DFT results

Calculations on TaNb5Mo6 in Immm with r2SCAN yield an imaginary part of the dielectric constant due to interband transitions at 3 eV of 21 and an imaginary part of the dielectric constant due to interband transitions at 5 eV of 20.

With r2SCAN, we obtain for Ti2Rh9Cu in P4/mmm a worst-axis ρ_0λ of 12.2 ×10⁻¹⁶ Ω m².

With r2SCAN, we obtain for V5Ga2Si in I4/mcm a density of states at the Fermi energy of 0.31 per eV per atom.

With r2SCAN, we obtain for Sr2PtAgAl4 in Amm2 a Sr 4d PDOS at E_F (states/eV/Sr atom) of 0.51, a Pt 5d PDOS at E_F (states/eV/Pt atom) of 0.18, an Ag 4d PDOS at E_F (states/eV/Ag atom) of 0.052 and an Al 3p PDOS at E_F (states/eV/Al atom) of 0.41.